When indium at a substitutional site complexed with interstitial copper in diamond cubic Si (energetically preferred configuration in each charge state) is calculated with DFT-HSE06, the relaxation volume in charge state 0 is 17.3 Å³, the (dE_f/dε_∥)_min over orientations, (001) biaxial strain, tension positive, q = 0 is -137 meV/%, the maximum dE_f/dε over defect orientations for biaxial tensile strain in the (001) plane, charge state 0 is -126 meV/%, the strain derivative of the defect formation energy for uniaxial stress along [110] (tensile strain positive), charge state 0, minimum over defect orientations is -64 meV/% and the strain derivative of the defect formation energy for uniaxial stress along [110] (tensile strain positive), charge state 0, maximum over defect orientations is -55 meV/%.